## La2MgNi2Al3 in Cm, #8
r2SCAN results
intraband plasma frequency: 3.34 eV
root-mean-square Fermi velocity: 3.30 ×10⁵ m/s
electrical resistivity times electron MFP: 16.0 ×10⁻¹⁶ Ω m²
minimum plasma energy ħω_p: 2.59 eV
largest principal value of ω_p: 3.76 eV
figure of merit ρλ along the optimal transport axis: 12.2 ×10⁻¹⁶ Ω m²

## LaZrNi10 in Pmmm, #47
r2SCAN results
intraband plasma frequency: 3.38 eV
root-mean-square Fermi velocity: 2.90 ×10⁵ m/s
electrical resistivity times electron MFP: 14.5 ×10⁻¹⁶ Ω m²
minimum plasma energy ħω_p: 2.87 eV
largest principal value of ω_p: 3.78 eV
figure of merit ρλ along the optimal transport axis: 11.6 ×10⁻¹⁶ Ω m²

## Y2Au3Al5 in Cmc21, #36
r2SCAN results
intraband plasma frequency: 3.30 eV
root-mean-square Fermi velocity: 5.28 ×10⁵ m/s
electrical resistivity times electron MFP: 25.4 ×10⁻¹⁶ Ω m²
minimum plasma energy ħω_p: 1.41 eV
largest principal value of ω_p: 4.79 eV
figure of merit ρλ along the optimal transport axis: 12.3 ×10⁻¹⁶ Ω m²

## LuPbH in P-6m2
r2SCAN results
intraband plasma frequency: 5.50 eV
root-mean-square Fermi velocity: 10.3 ×10⁵ m/s
electrical resistivity times electron MFP: 17.0 ×10⁻¹⁶ Ω m²
minimum plasma energy ħω_p: 2.55 eV
largest principal value of ω_p: 6.49 eV
figure of merit ρλ along the optimal transport axis: 12.3 ×10⁻¹⁶ Ω m²